Calculated properties

Crystal, System, Method, Remark, Result
hydroxylated m-HfO2(-111) with terminal and bridging OH coverages of 2.3 and 2.3 nm⁻², "F atom (bonded to N; one of 3 alike) of intact adsorbed NF3, adsorption density 0.76 nm⁻²", PBEsol ΔSCF on r2SCAN+rVV10 geometries, "not checked against measurements; at best metastable, as a reacted form is lower; less sure, as electrons probably drifted into a level that the hole pulls down", chemical shift ΔEb of the fluorine 1s binding energy relative to fluorine bonded to nitrogen in NF3 vapour -1.28 eV
electron-attachment-induced cleavage of vapor-phase B(CF3)Cl2 into neutral B(CF3)Cl and the atomic chlorine anion, -, B2GP-PLYP-D3(BJ)//ωB97X-D3(BJ), not checked against measurements, 0 K thermochemical threshold energy 1.66 eV
SiF2 on amorphous SiO2 with 4.1 OH/nm², "adsorbed without dissociation, 0.69/nm²", HSE06-D3//r2SCAN+rVV10, "the same calculation in r2SCAN+rVV10 missed its lab check; one small patch, and a learned potential made the glass; the surface is metastable, as it has a lower form; at best metastable, as a reacted form is lower in r2SCAN+rVV10", "energy of adsorption, negative when adsorption is favorable -0.81 eV"
amorphous ternary oxide containing indium and gallium in a mole ratio of 2 to 1, "In atom (neighbours O at 2.11, 2.17, 2.23, 2.26, 2.38 and 2.61 Å; H at 1.86 Å; nearest metal Ga at 3.00 Å; 1.86 Å from the defect) at an O vacancy holding one H (charge -1; as H on metal; the missing O was bonded to 2 In and 1 Ga; nearest metals In at 1.4 Å, In at 1.9 Å, Ga at 2.2 Å, In at 3.4 Å and In at 3.4 Å)", HSE06 on r2SCAN geometries, "such values missed their lab check, which had only other elements; a learned potential made the glass; metals trap two of the electrons, and in HSE06 such forms are almost never as stable as charge +1", QCC C_Q for In-115 249 MHz; EFG tensor asymmetry 0.72
the gas-phase dissociative ionization e⁻ + n-C3F7I → C2F5⁺ + CF2I + 2 e⁻, parent molecule: heptafluoro-1-iodopropane, PBE0-D3(BJ)//ωB97X-D3(BJ), -, 0 K thermochemical threshold energy 12.71 eV
gaseous BMe2(OAc), name: (acetato)dimethylborane, B2GP-PLYP-D3(BJ)//ωB97X-D3(BJ), not checked against measurements, vertical ionization energy 10.67 eV; AIE 9.47 eV
layered hexagonal (held flat) AlN with Lu on 4.17% of the cation sites, "stress-free, one quasi-random Al46Lu2N48 cell", r2SCAN+rVV10, -, ECN of Al 4.7; average bond distance of Al to its bonded neighbors 1.950 angstrom; ECN of Lu 4.9; average bond distance of Lu to its bonded neighbors 2.144 angstrom; ECN of N 4.6; average bond distance of N to its bonded neighbors 1.955 angstrom
gas-phase reaction Y(iPr-fmd)3 + H2O → Y(OH)(iPr-fmd)2 + HiPr-fmd, "iPr-fmd: N,N'-diisopropylformamidinato", transition-state theory on r2SCAN-D4//ωB97M-V, not checked against measurements; the saddle lies below the separated products; the reactants first form a complex; the barrier from the reactants' complex may be much higher, log10 k_eff (s⁻¹) per molecule at 100 Pa co-reactant pressure and 400 °C 6.7